Simulation summary

At the DFT-PBE level, Hg3B2Ge3C2 (P-6m2) shows a lattice constant a of 3.589 Å, a unit-cell edge length c of 16.00 Å, a density of 8.048 g/cc and a mean nearest-neighbor separation of 2.251 Å.
At the DFT-PBE level, SnGe7 (P-43m) shows a bulk modulus K of 54 GPa.
According to MS2, ScY2Al2N5 (R3m) has a computed E_g (direct) of 2.702 eV.
According to r2SCAN+rVV10, rhombohedral ScB₂N₃ (R32, rhombohedral) has an E_f of -1.0 eV/atom.
At the DFT-PBEsol level, rhombohedral CuInBr₄ (R3̄m, rhombohedral) shows a volume per atom of 27 Å³ per atom.
According to DFT-PBE, hexagonal Eu₂AgCuAs₂ (P6̄m2, hexagonal) has a total magnetic moment per atom of 2.3 μB per atom.
At the DFT-r2SCAN level, monoclinic Zn₂Fe₂Ta₂O₉ (C2, monoclinic) shows a largest local magnetic moment (spin contribution) of 3.650 μ_B.
According to TPSS, tetragonal ScPS₄ (I4̄, tetragonal) has a volume per atom of 24 Å³ per atom.
At the DFT-PBEsol level, orthorhombic CdMnTe₂ (Cmmm, orthorhombic) (+2% biaxial strain parallel to (100), zero out-of-plane strain) shows a total magnetic moment per atom of 0.0 μB per atom.
At the DFT-PBE level, cubic BaSrHfZrO₆ (F4̄3m, cubic) (remark: doubtful: it includes the strain energy of another functional's geometry) shows an E_f of -3.3 eV/atom.
According to rev-vdW-DF2, trigonal HfWC (P3m1, trigonal) has a density of states N(E) averaged over approximately E_F ± 0.2 eV of 0.311 states/eV per atom and an avg. Fermi velocity v_F of 2.242 10⁵ m/s.
At the SevenNet-l3i5 (machine-learned potential) level, hexagonal MoP (P6̄m2, hexagonal) (ε_biax = -2.4% in the (0001) plane) shows an E(ε) − E(0) of 14.55 meV atom⁻¹ and a mean in-plane stress σ_∥ (positive = tensile) of -6.550 GPa.
According to PET-MAD-S 1.6 (machine-learned potential), rhombohedral Cd (R3̄m, rhombohedral) (remark: doubtful: it relaxed to a cell whose proportions differ from the given one's by over 8%) has a structural energy difference ΔE relative to the hcp phase of 5.24 meV atom⁻¹.
At the DFT (LDA) level, rhombohedral YScAl₂N₄ (R3̄m, rhombohedral) shows a direction-averaged hole mass m_h (harmonic mean) of 0.462 m_e.
According to rev-vdW-DF2, NiO (P4/nmm) has a density of 5.955 g/cc, a mean nearest-neighbor separation of 1.901 Å, a lattice constant a of 3.716 Å, a unit-cell edge length c of 3.017 Å and a ⟨d_NN⟩ (Ni site, 4-fold coordination) of 1.901 Å. As measured, NiO (bunsenite, Fm-3m) has a density of 6.809 g/cm³ (X-ray density).
At the DFT-PBEsol level, ThZn2 (P6/mmm) (remark: without LO-TO splitting) shows a highest optical phonon frequency at Γ of 195 1/cm.